{"formula": "WTiSe3Te", "sg": "P3m1", "xc": "rVV10", "lowest optical phonon at the zone centre (negative if imaginary) [cm⁻¹]": 13.02}